With r2SCAN, we obtain for a (100) film of Nb2Se (about 14 Å thick, with V for the outermost Nb) a WF of 3.98 eV.

With PBEsol, we obtain for CuTeSe [P213] an average volume per atom of 20.6 Å³/atom.

With r2SCAN+SOC, we obtain for orthorhombic Rh5 W1 (010) [Amm2] (8.2 Å thick film) a density of states within about 0.2 eV of the Fermi energy of 1.225 states/eV per atom.

Calculations on the (110) surface of Ca2Hf3O8 [C2/m] (5.5 Å film) with r2SCAN yield an avg. NN distance rNN of 2.008 Å, a z_max − z_min of the slab's atomic positions of 4.362 Å and a shortest interatomic contact of 1.861 Å.

With HSE06+D3(BJ), we obtain for erbium incorporated on the zirconium sublattice in monoclinic ordered Zr0.5Ti0.5Se2 [P2/m] (1 of 4 replaced) a total magnetization of the cell of 2.979 Bohr magnetons and a maximum local spin moment of 2.966 Bohr magnetons.

With BLYP, we obtain for monoclinic Co1 P1 Te1 (110) [P21/c] (12.2 Å thick film) a WF of 4.12 eV.

Calculations on Br substituting for Se (site 3 of 4) in CsTi5Se8 [C2/m] (1 in 16) with r2SCAN yield an a of 19.17 Å, a unit cell dimension b of 3.662 Å, a lattice parameter c of 9.293 Å, an average nearest-neighbor distance at the 3-coordinate dopant site of 2.730 Å and a per-atom volume change ΔV/V0 of 0.871 %.

With r2SCAN, we obtain for monoclinic Al3 Ga1 P2 Sb2 (010) [Cm] (6.2 Å thick film) an E_vac − E_VBM of 5.46 eV.